r²SCAN+rVV10 gives the reaction PH3(g) → PH2* + H* (dissociative adsorption) at the two atoms of one dimer (bare Si and bare Si) on bare Si(001)-2×1 in a supercell containing four dimers (1.18 nm² cell) (remark: this method missed its lab check on barriers) an activation energy from the adsorbed state of 0.71 eV, an E_TS relative to separated reactants of -0.58 eV and a reverse activation energy of 1.81 eV.
rev-vdW-DF2//r²SCAN+rVV10 predicts that the reaction Mo(PhEt)2 → C16H19Mo* + H* (by C-H scission, on the surface's metal atoms; Mo(PhEt)2 = bis(ethylbenzene)molybdenum) at a full inhibitor layer of bis(dimethylamino)dimethylsilane (bound by SiMe2(NMe2)2 → SiC4H12N* + C2H6N*; 1.1 per nm²) on TiN (100), bare (1.78 nm² cell) (remark: not checked against measurements) has an activation barrier from the adsorbed state of 1.95 eV.
RPBE//r²SCAN+rVV10 predicts that the reaction Ru(EtCp)2 → C14H17Ru* + H* (by C-H scission; Ru(EtCp)2 = bis(ethylcyclopentadienyl)ruthenium) on bare Mo(110) slab (1.12 nm² cell) (remark: r2SCAN+rVV10 missed its lab check on barriers; crowded by its periodic images; the adsorbed molecule has a nearly broken bond) has an activation barrier from the adsorbed state of 0.27 eV.
rev-vdW-DF2//r²SCAN+rVV10 predicts that the reaction SiMe3(NMe2) → C5H14NSi* + H* (by C-H scission; SiMe3(NMe2) = (dimethylamino)trimethylsilane) on bare Cu(110) (1.08 nm² cell) (remark: r2SCAN+rVV10 missed its lab check on barriers) has an activation barrier from the adsorbed state of 1.05 eV and an E_TS relative to the separated reactants of 0.13 eV.